First-principles data

formula & space group & system & theory & remark & result \\
\hline
K2ZnC2O6 & R-3m & - & GGA-PBEsol & - & calculated minimum vertical band gap 2.915 eV \\
Zr2Ti2Te3Se5 & - & sheet & GGA-PBEsol & doubtful: it includes the strain energy of another functional's geometry & E_form -1.01 eV per atom \\
ZnSnS2 & P-6m2 & - & HSE03 & - & calculated minimum vertical band gap 0.934 eV \\
Cd2BiAsSe6 & P31m & - & PET-OMat-S (machine-learned potential) & - & bulk modulus 25 GPa \\
AlGaP2S8 & C2 & - & GGA-PBEsol & - & mean atomic volume 21.7 Å³/atom \\
NbZrO4 & P-4m2 & - & GGA-PBE & - & density ρ 6.165 g/cm3; nearest-neighbor distance averaged over all atoms 2.059 Å; lattice parameter along the a axis 3.593 Å; lattice constant c 5.176 Å \\
Sn2ZrTiO4S2 & I4mm & - & DFT-LDA & doubtful & CBM effective mass 1.08 m_e \\
AgCd2AlTe4 & Pm & - & r²SCAN & - & total-energy difference E − E(ordered Pmm2) -15.51 meV/atom \\
PtPd2NiSi4 & Pm & - & WC & doubtful: it includes the strain energy of another functional's geometry & E_form -0.62 eV per atom \\
RuIrSi4 & R-3m & biaxially strained by -0.5% in the (0001) plane & GGA-PBE & - & DOS near EF (about ±0.2 eV) 0.549 states/eV per atom; ΔE vs. the undeformed cell 0.277 meV/atom; mean biaxial stress (tension positive) -0.371 GPa \\
VMoC2 & P4/mmm & biaxially strained by +2.25% in the (110) plane & GGA-PBE & - & lattice parameter along the a axis 3.046 Å; lattice constant c 4.363 Å; density ρ 7.015 g/cm3; nearest-neighbor distance averaged over all atoms 2.119 Å; minimum first-shell distance around C 2.119 Å; largest C–ligand distance in the first coordination shell 2.188 Å \\
TiRuIrAl & P4mm & +2% uniaxial deformation along [110], cell otherwise fixed & r²SCAN & - & ΔE vs. the undeformed cell 6.190 meV/atom; uniaxial normal stress (compression negative) 7.713 GPa \\
InGaAl2Sb4 & Pmm2 & - & DFT-LDA & - & lowest optical phonon frequency at Γ (imaginary shown as negative) 43.75 1/cm \\
AlTaRuCo5 & Pmm2 & - & GGA-PBEsol & - & net spin moment 0.17 μ_B/atom \\
Na2Ta2P3Cl3 & Amm2 & - & r²SCAN & - & DOS near EF (about ±0.2 eV) 0.334 states/eV per atom \\
Pb2InSbO6 & P4/mmm & cell parameters taken from Pb2GaSbO6 & HSE06@PBE & - & calculated band gap 2.38 eV \\